Simulation summary

We ran r²SCAN on GaZn7Y2 (P-4m2, no. 115) and found that its mean atomic volume is 17.7 Å³/atom.

When CuMn2O6 (P-31m) is calculated with r2SCAN+U+rVV10, the mean atomic volume is 10.3 Å³/atom.

When ordered Cs1.5K0.5CdSn (Pm, no. 6) is calculated with r²SCAN, the mean atomic volume is 44.7 Å³/atom.

We ran r²SCAN on Mg3AuBi (P21/m) and found that its mean atomic volume is 23.4 Å³/atom.